Simulation summary

formula; space group; system; functional; result
IrCu; P4/nmm; -; TM; "density of states within about 0.2 eV of the Fermi level 0.685 states/eV per atom; mean Fermi velocity 3.500 10⁵ m/s"
BaCaCu4Si4; Cmmm, #65; at the lattice parameters of BaCaAu4Si4; DFT (LDA); density of states within about 0.2 eV of the Fermi level 0.396 states/eV per atom
TaNbCN; R3m; -; DFT-PBEsol; "density of states within about 0.2 eV of the Fermi level 0.295 states/eV per atom; mean Fermi velocity 7.751 10⁵ m/s; Drude plasma energy (mean over directions) 7.064 eV; Drude plasma energy (in the basal plane) 7.988 eV; Drude plasma energy (along c) 4.700 eV; resistivity times mean free path, ρλ (mean over directions) 8.562 10⁻¹⁶ Ω m²"
Ti3N; R-3c; -; WC; density of states within about 0.2 eV of the Fermi level 0.813 states/eV per atom